Simulation summary

Within r²SCAN, La3IrPd2Sn3 (P-62m) is found to have an ε2^inter(0.5 eV) of 17, an ε2^inter(0.75 eV) of 10, an ε2^inter(1 eV) of 17, an ε2^inter(1.25 eV) of 20, an ε2^inter(1.5 eV) of 22 and an ε2^inter(2 eV) of 21.

Within r²SCAN+rVV10, lanthanum antimonide (LaSb₃) (Pm3̄m) is found to have an optical dielectric constant (real part, 633 nm) of -11 and an imaginary part of the dielectric function at 633 nm of 25.

Within r²SCAN, intermetallic Ti₃Ga₂Al (C2/c) is found to have a number of 3d electrons per titanium atom in filled states of 3.0, a centre of gravity of the occupied Ti 3d states with respect to the Fermi energy of -1.40 eV, a number of 4s electrons per gallium atom in filled states of 1.1, a centre of gravity of the occupied Ga 4s states with respect to the Fermi energy of -6.69 eV, a number of 4p electrons per gallium atom in filled states of 2.4 and a centre of gravity of the occupied Ga 4p states with respect to the Fermi energy of -3.00 eV.

Within r²SCAN, Zn2Ga5Al (Immm) is found to have a stiffness matrix element C11 of 84.4 GPa, a stiffness matrix element C12 of 68.5 GPa, a stiffness matrix element C13 of 59.4 GPa, a stiffness matrix element C22 of 69.1 GPa, a stiffness matrix element C23 of 59.7 GPa and a stiffness matrix element C33 of 82.0 GPa.

Within r²SCAN+rVV10, Mg(NH3)2I2 (C2/m) is found to have a dE_g/dP of 167 meV/GPa, a theoretical band-gap deformation potential dE_g/d ln V of -2.72 eV, a theoretical hydrostatic deformation potential of the lowest direct gap (dE/d ln V) of -2.25 eV and a modulus of hydrostatic compression of 16.2 GPa.

ZrCu₂Bi₂O₄S₂ (I4/mmm) was studied in r²SCAN shifted to the HSE06 gap with spin–orbit coupling, where its n(E ⊥ c) at 589 nm equals 4.36 and its c-axis refractive index at 589 nm equals 3.83.

Within r²SCAN+U, Rb₂Ni(SO₄)₂·6H₂O (P2₁/c) is found to have a Pugh's ductility index (B/G) of 2.68, a vl of 4.03 km/s, a transverse speed of sound of 2.01 km/s, an average speed of sound of 2.26 km/s, a Debye temperature θD of 304 K and a glass limit of κ_lat of 0.92 W/m-K.

ordered MoTe₀.₅Se₁.₅ (P6̄m2) was studied in r²SCAN+rVV10, where its Mo–Se nearest-neighbor distance equals 2.54 Å and its Mo–Te nearest-neighbor distance equals 2.69 Å.

Within r²SCAN, intermetallic Fe₄CoAl₂ (R3̄m) is found to have a stiffness matrix element C11 of 289 GPa, a stiffness matrix element C12 of 106 GPa, a stiffness matrix element C13 of 64.2 GPa, a stiffness matrix element C33 of 361 GPa, a stiffness matrix element C44 of 65.6 GPa and a stiffness matrix element C14 of 35.7 GPa.

Within r²SCAN, intermetallic Pt₂AgIn₂ (P4/mbm) is found to have a Pt–In nearest-neighbor distance of 2.69 Å and a Pt–Ag nearest-neighbor distance of 2.91 Å.

Within r²SCAN+rVV10, RbCsAs₂P (Fmmm) is found to have an electron effective mass along the c axis of 0.40 m₀, an electron m* (∥ b) of 0.89 m₀ and an electron mass parallel to the a-axis of 0.96 m₀.

Within r²SCAN, CaPdSn (Pnma) is found to have a Vzz(Ca) of 1.02 ×10²¹ V/m², an EFG asymmetry (Ca) of 0.40, an unsigned quadrupole coupling constant (QCC) of Ca of 1.01 MHz, a frequency of the uppermost Ca NQR line of 0.212 MHz, a Vzz(Pd) of 7.39 ×10²¹ V/m² and an EFG asymmetry (Pd) of 0.29.

Hf₄SiC₂ (Cmcm) was studied in r²SCAN, where its N_5d(EF) of Hf in states/(eV·Hf atom) equals 0.46, its N_3p(EF) of Si in states/(eV·Si atom) equals 0.18 and its N_2p(EF) of C in states/(eV·C atom) equals 0.092.

CeGeI6 (C2/m) was studied in r²SCAN+rVV10, where its mean net atomic charge of Ce from Bader analysis equals 1.83 e, its mean net atomic charge of Ge from Bader analysis equals 0.79 e and its mean net atomic charge of I from Bader analysis equals -0.44 e.

Within r²SCAN, barium silver iridium fluoride (BaAg₂IrF₈) (P2/m) is found to have a density ρ of 6.16 g/cm3.

intermetallic Mg₆AgIn (P6̄m2) was studied in r²SCAN, where its Vzz(Ag) equals -0.64 ×10²¹ V/m², its EFG asymmetry (Ag) equals 0.00, its Vzz(In) equals -1.66 ×10²¹ V/m², its EFG asymmetry (In) equals 0.00, its unsigned quadrupole coupling constant (QCC) of In equals 31.1 MHz and its frequency of the uppermost In NQR line equals 5.18 MHz.

Within r²SCAN, KLiBe2F6 (C2/c) is found to have a formation energy from the elements of -3.37 eV atom⁻¹.

Within r²SCAN, manganese molybdenum nitride (MnMoN₂) (P6₃/mmc) is found to have an n-type DOS effective mass of 0.85 m₀, an electron effective density of states (Nc) at 300 K of 2e+19 cm^-3, a CB1–CB2 separation within the CBM spin channel of 0.01 eV, a hole effective mass mp* of 1.3 m₀, a hole DOS mass mdh of 1.2 m₀ and an effective density of states in the valence band at 300 K of 3.3e+19 cm^-3.

Within r²SCAN, intermetallic CoPdPt (Cmcm) is found to have a Vzz(Co) of -2.97 ×10²¹ V/m², an EFG asymmetry (Co) of 0.64, an unsigned quadrupole coupling constant (QCC) of Co of 30.1 MHz, a frequency of the uppermost Co NQR line of 6.18 MHz, a Vzz(Pd) of 2.39 ×10²¹ V/m² and an EFG asymmetry (Pd) of 0.14.

Within r²SCAN, barium palladium boride (Ba₂Pd₅B₄) (C2/m) is found to have a N_5d(EF) of Ba in states/(eV·Ba atom) of 0.22, a N_4d(EF) of Pd in states/(eV·Pd atom) of 0.25 and a N_2p(EF) of B in states/(eV·B atom) of 0.32.

intermetallic Y₂Ru₂In (Immm) was studied in r²SCAN, where its unscreened Drude plasma frequency ħω_p equals 3.76 eV, its smallest eigenvalue of the unscreened plasma frequency tensor equals 3.02 eV, its lowest-energy plasmon equals 13.00 eV, its fraction of incident sunlight absorbed by an opaque specimen equals 43 %, its fraction of daylight transmitted by a 10-nm-thick film equals 24 % and its hyperbolic spectral bandwidth Δ(ħω) equals 0.00 eV.

zinc aluminum fluoride (ZnAlF₅) (C2/c) was studied in r²SCAN, where its density ρ equals 3.90 g/cm3.

Within r²SCAN with spin–orbit coupling, CdAg₂P₂S₆ (C2/c) is found to have a spin splitting ΔEVB of 0.00 meV, a valence-band linear Rashba/Dresselhaus spin-splitting coefficient of 0.00 eV Å, a conduction-band spin splitting Δc of 0.00 meV and a spin-splitting coefficient αCB of 0.00 eV Å.

Within r²SCAN, intermetallic Ir₃Pt (R3̄m) is found to have a σ_abs/V for a small spherical nanoparticle in water at λ = 400–700 nm of 7.6 μm²/μm³ and a σ_abs/V for a small spherical nanoparticle in water at λ = 700–1350 nm of 1.6 μm²/μm³.